Formula; Functional; Remark; Harmonic ΔG_ads at 200 °C, 10 Pa [eV]; Harmonic ΔG_ads at 300 °C, 10 Pa [eV]; Harmonic ΔG_ads at 400 °C, 10 Pa [eV]
CH2CHC(O)CHCHCCH adsorbed on Mo(110); optB88-vdW//rev-vdW-DF2; the same calculation in rev-vdW-DF2 missed its lab check on binding energies; -5.32; -4.96; -4.60